Calculated properties

According to DFT-PBEsol, TiTaIn2 [P4/mmm] has a formation energy of -0.02 eV/atom. According to DFT-PBEsol, InAlP2 [P3m1] (at 4 GPa) has a lowest optical phonon at the zone centre (negative if imaginary) of 62.48 cm⁻¹, a mean lattice thermal conductivity at 300 K of 31.36 W/(m K), a lattice thermal conductivity across the c axis at 300 K of 34.95 W/(m K), a lattice thermal conductivity along the c axis at 300 K of 24.20 W/(m K) and a mean lattice thermal conductivity at 300 K with a single isotope of each element of 31.45 W/(m K).